Computed values

compound	case	theory	remark	activation barrier relative to the start of the reaction pathway [eV]	overall barrier height, largest energy difference between any state and a later, higher one, counting desorption [eV]
a-SiO2 with 4.1 OH/nm²	reaction O-H* + Sn(NMe2)4 → O-Sn(NMe2)3* + HNMe2 (first ligand exchange), 1.45 nm² surface cell	r2SCAN+rVV10	this method missed its lab check on barriers; no saddle was found; one patch of a glass that a learned potential made; the barrier from the intact adsorbed state is unknown	0.00	0.52